Computed values

At the CCSD(T)//ωB97X-D3(BJ) level, gaseous W(PF3) (name: (trifluorophosphine)tungsten) (remark: not checked against measurements; a ground state's spin is unsure) shows an adiabatic electron affinity of 1.76 eV.